Computed values

Calculations on K2(NO2)I [Cm] with DFT (r2SCAN) yield a net magnetization of 0.00 μB per atom.

Calculations on As3RbZn4 [R-3m] with r²SCAN+rVV10 yield a net magnetization of 0.00 μB per atom.

With hybrid DFT (HSE06), we obtain for Cd2O4Ti [Pbam] a net magnetization of 0.00 μB per atom.

With DFT (r2SCAN), we obtain for NbTe5Y4 [I4/m] a net magnetization of 0.00 μB per atom.

With r²SCAN+rVV10, we obtain for Cs5CuI4 [P4/m] a net magnetization of 0.00 μB per atom.

Calculations on Li2ScCd [Fm-3m] with DFT (r2SCAN) yield a net magnetization of 0.00 μB per atom.

With DFT (r2SCAN), we obtain for As2BaSi2Te2 [Cccm] a net magnetization of 0.00 μB per atom.

With DFT (r2SCAN), we obtain for BaFN [C2/m] a net magnetization of 0.00 μB per atom.

Calculations on CsIO3 [Pm-3m] with r²SCAN+rVV10 yield a net magnetization of 0.00 μB per atom.

Calculations on BaCuKO3 [Imm2] with DFT (PBE) yield a net magnetization of 0.06 μB per atom.

With DFT (r2SCAN), we obtain for BiMoO6Sc [Pca21] a net magnetization of 0.00 μB per atom.

Calculations on Ba2Na2O [Ibam] with DFT (r2SCAN) yield a net magnetization of 0.00 μB per atom.

Calculations on CoBeB3 [Pmn21] with DFT (r2SCAN) yield a net magnetization of 0.00 μB per atom.

Calculations on Ag7O4PTe2 [R3] with hybrid DFT (HSE06) yield a net magnetization of 0.00 μB per atom.

With DFT (r2SCAN), we obtain for LiCaAuPb [F-43m] a net magnetization of 0.00 μB per atom.

With DFT (r2SCAN), we obtain for CaCu5-type Ni5Th a net magnetization of 0.23 μB per atom.

Calculations on Zn4BeO5 [I-4] with DFT (r2SCAN) yield a net magnetization of 0.00 μB per atom.

Calculations on HgPtO2 [C2/m] with optB86b-vdW yield a net magnetization of 0.00 μB per atom.

Calculations on CdSb [Immm] with DFT (r2SCAN) yield a net magnetization of 0.00 μB per atom.

Calculations on P2S6SnTl2 [P-3] with rev-vdW-DF2 yield a net magnetization of 0.00 μB per atom.

With r²SCAN+rVV10, we obtain for AsKZn [P63/mmc] a net magnetization of 0.00 μB per atom.

With DFT (r2SCAN), we obtain for As2Rh [P21/c] a net magnetization of 0.00 μB per atom.

With DFT (r2SCAN), we obtain for Rb3TlF6 [Fm-3m] a net magnetization of 0.00 μB per atom.

With DFT (PBEsol), we obtain for CaPdSi3 [I4mm] a net magnetization of 0.00 μB per atom.